First-principles data

## ordered W0.5Mo0.5S2 in P-6m2, #187, [0001] axis strained uniaxially by +0.5%
r2SCAN+D3(BJ) results
lowest optical phonon frequency at Γ (imaginary shown as negative): 28.15 cm^-1

## Li2CoNiO4 (lithium cobalt nickel oxide) in Imma, #74, Imma starting geometry no. 1
PBEsol results
total magnetic moment per atom: 0.12 μ_B/atom

## MnFeNi2 in Pmmm
r²SCAN results
electronic density of states near the Fermi level (within about 0.4 eV): 0.572 states/eV per atom
largest atomic spin magnetic moment: 3.481 Bohr magnetons

## titanium dioxide(B), -3% axial strain along [010] at fixed cross-section
Buckingham (force field) results
E_strain: 13.14 meV/atom
uniaxial tensile stress (negative in compression): -12.31 GPa

## Ti2Pt3S2Se8 in P-3m1, #164
LDA results
computed band-gap energy: 0.00 eV

## SiGe3 in P-6m2
PBEsol results
average volume per atom: 22.2 Å^3/atom

## SMoO6, sheet
PBE results
computed band-gap energy: 0.00 eV

## tantalum nitride in P-6m2, #187, fixed WN cell
LDA results
computed band-gap energy: 0.00 eV
expt.: unstrained TaN (ε, hexagonal B35): band gap = 0 eV (a metal, no gap)

## In6P4SbAs in Cm, #8
GFN1-xTB (tight binding) results
compression modulus: 62 GPa

## magnesium chloride in P4_2/mnm, #136, under biaxial strain of +2% in the (001) plane, other dimensions fixed
PBE results
remark: without LO-TO splitting
highest Γ-point phonon frequency: 307 cm^-1

## TiNbO4 in Cmmm, +2% uniaxial strain along [001]
PBE results
lattice parameter a: 6.649 Å
lattice parameter b: 6.767 Å
cell parameter along the c axis: 3.047 Å
density ρ: 4.960 g/cm³
avg. NN distance rNN: 2.012 Å
minimum distance from O to its nearest neighbors: 2.003 Å

## SnMoO5 (tin molybdenum oxide) in P2_1/m, #11
rev-vdW-DF2 results
computed minimum vertical band gap: 2.634 eV

## zinc-blende GaAs in F-43m, -3% biaxial strain in the (001) plane, other dimensions held
PBE0@PBE results
computed minimum vertical band gap: 1.904 eV
expt.: unstrained GaAs (zincblende, F-43m): band gap = 1.4 eV

## hcp Nb in P63/mmc
PBE results
electronic density of states near the Fermi level (within about 0.2 eV): 1.411 states/eV per atom

## ordered GeSe0.5Te0.5, freestanding sheet
rev-vdW-DF2 results
VBM depth below vacuum: 4.48 eV

## monoclinic indium monoselenide
PET-MAD-S 1.6+D3(BJ) (machine-learned potential) results
average volume per atom: 26.9 Å^3/atom